K₂Fe(SO₄)₂·2H₂O (P1̄) by r2SCAN+U shifted to the HSE06 gap => onset of direct absorption at 1 per μm 5.68 eV, calculated onset above band gap 1.33 eV, onset of direct absorption at 10 per μm 6.31 eV, direct absorption at 589 nm 0.00 per μm, efficiency of an ideal solar cell 0.5 μm thick by direct absorption 0.0 %
SrBiSe₂F (P4/nmm) by r2SCAN+rVV10 => electron mass (in the ab plane) 0.12 m_e, electron mass (along c) 14 m_e
K4IrO6 (R-3c) by r2SCAN => formation energy -1.28 eV per atom
Mn₃GeC (I4/mcm) by r2SCAN => mean interband ε2 from 800 to 2500 nm 37
AgSn₂Se₄ (I4̄) by r2SCAN+rVV10 => density 5.60 g/cm³
LaPt₃Al₅ (Pnma) by r2SCAN => electrons per atom (filled shells, Al 3p) 2.1, band centre from the Fermi level (filled shells, Al 3p) -3.88 eV
NaHg2GaCl4 (P1) by r2SCAN+rVV10 => nearest neighbours (Ga–Cl) 2.18 Å, nearest neighbours (Na–Cl) 2.74 Å, nearest neighbours (Na–Hg) 3.11 Å
NbMnAl₂ (P4/mmm) by r2SCAN => nearest neighbours (Mn–Al) 2.68 Å, nearest neighbours (Nb–Nb) 2.78 Å
Sr₆NbO₈ (Fm3̄m) by r2SCAN => bulk modulus 94 GPa
La₂Cu₃Ge₅ (Ibam) by r2SCAN => volume 18.8 Å³ per atom
Zn₈Si (I4/mmm) by r2SCAN (remark: elastically unstable) => density 7.03 g/cm³
FeAlCrO₄ (C2/c) by r2SCAN+U => formation energy -2.52 eV per atom